Simulation summary

formula; symmetry; case; experiment; method; electron affinity [eV]
(1 1 0) Mg3ZnO4 surface; P4/mmm; 10.6 Å film; -; HSEsol; 1.7
(1 1 0) zinc-blende cadmium(II) selenide surface; -; 12.9 Å film; CdSe (hexagonal, P63mc): electron affinity = 4.95 eV; PBE; 4.6